First-principles data

| Compound | Space group | System | Method | Remark | Result | expt. |
|---|---|---|---|---|---|---|
| tetragonal AlScGe | P4/nmm | neutral V$_\text{Al}$ center, cell size N$_{atoms}$ = 24 | DFT (r2SCAN) | - | electronic DOS in a window of about ±0.4 eV centered on the Fermi energy 0.488 states/eV per atom | - |
| tetragonal Ga$_4$Zn$_3$AuY$_2$ | P$\bar{4}$m2 | neutral V$_\text{Ga}$ center (site 3 of 3), pure-element reservoirs, 30-atom supercell | hybrid DFT (HSE06) | doubtful: it includes the strain energy of another functional's geometry | energy of formation 0.90 eV | - |
| orthorhombic mercuric sulfide (HgS) | Pmn2$_1$ | Cd$_\text{Hg}$ center (4-fold site), 1 in every 12 substituted | ωB97X | - | theoretical largest spacing between adjacent energy levels near the Fermi level 5.565 eV; theoretical highest occupied to lowest unoccupied eigenvalue gap 5.565 eV | undoped HgS (P3121): band gap = 2.1 eV (red form) |
| rhombohedral As$_2$SSe$_2$ | R$\bar{3}$m | isolated sheet, 1L nanosheet | r2SCAN+D3(BJ) | - | VBM depth below vacuum 5.42 eV | - |
| Pt2AuCuPd4 | I4/mmm | - | EAM (force field) | - | single-crystal elastic constant C44 77.74 GPa; maximum phonon frequency at Γ (simulation cell) 217.5 1/cm; Pt$_2$AuCu$_5$–Pt$_2$AuPd$_5$ mixing energy (I4/mmm endmembers as reference) 2.013 meV/atom; ν$_H$ 0.381; v$_L$ (polycrystal) 4.371 km/s; polycrystalline transverse sound velocity 1.919 km/s | - |
| PoSbI | C2/m | Sn substituting for Sb, 1 in 12 | DFT-LDA | - | ΔE$_{sub}$ 0.08 eV | - |
| triclinic Ga$_2$PAs | P1 | neutral As$_\text{P}$ center (site 2 of 4), pure-element reservoirs, 32-atom supercell | DFT (r2SCAN) | - | energy of formation 0.14 eV | - |
| tetragonal AgPd$_6$Sb | P4/mmm | - | DFT (r2SCAN) | - | electronic DOS in a window of about ±0.4 eV centered on the Fermi energy 0.727 states/eV per atom | - |
| tetragonal ZnY$_5$Mg$_4$ | P4/mmm | Ca$_\text{Y}$ center (site 2 of 3), 10% Ca substitution | DFT (r2SCAN) | - | cell length a 3.760 Å; unit-cell edge length c 19.04 Å; avg. dopant–NN distance (14 neighbors) 3.547 Å; volume change per atom 0.949 % | - |
| rhombohedral Cu$_2$MnTeO$_6$ | R3 | neutral Mn$_\text{Te}$ center, cell size N$_{atoms}$ = 40 | DFT (PBEsol) | doubtful | average nearest-neighbor outward relaxation at the defect site -0.170 Å; largest host-atom relaxation distance 0.651 Å | - |
| hexagonal Y$_2$RbCsSe$_4$(11$\bar{2}$0) surface | P$\bar{6}$m2 | 6.3-Å-thick slab | hybrid DFT (HSE06) | - | surface formation energy 0.56 J/m2 | - |
| tetragonal Au2SnSrZn | I-4m2, no. 119 | neutral vacancy on the zinc sublattice, 25-atom host supercell, chemical potentials taken from the elemental phases | hybrid DFT (HSE06) | doubtful: it includes the strain energy of another functional's geometry | energy of formation 0.71 eV | - |